DFT results

| Compound | Space group | Functional | Electron effective mass m* [m_e] |
|---|---|---|---|
| Zn5BeSSe5 | Pm, No. 6 | DFT (LDA) | 0.12 |
| Cd2AsI | I-42d, No. 122 | DFT-r2SCAN | 0.11 |
| GaScCO | R-3m, No. 166 | DFT-r2SCAN | 0.68 |
| SnPt2Se6 | C2/m | r2SCAN+rVV10 | 0.42 |
| AuK4RbP2 | R-3m, No. 166 | vdW-DF-cx | 0.26 |
| Au3NaK2C6 | C2/m, No. 12 | EV93 | 0.41 |
| YTlSTe | R3m | WC | 1.04 |
| CaBa3H4N4 | I4mm, No. 107 | TASK | 0.50 |